Simulation summary

Within r2SCAN+rVV10, Sr₃Ti₂O₇:La,Sc (RP structure, 1 La_Sr and 1 Sc_Ti per 2 f.u.) (lowest arrangement found, stress-free, space group P1, the ideal Ruddlesden-Popper cell's axes a ≤ b) (remark: not checked against measurements; includes local shifts around the defects) is found to have an average Ti polar off-centering along a of 0.002 Å, a mean Ti polar displacement ⟨u_b⟩ of 0.034 Å and a mean Ti polar displacement ⟨u_c⟩ of 0.081 Å.
S-site O₂ substitutional in a freestanding trigonal-prismatic (2H) MoS₂ monolayer was studied in rev-vdW-DF2 (remark: not checked against measurements), where its neutral formation energy from O₂ gas and α-S equals -1.92 eV.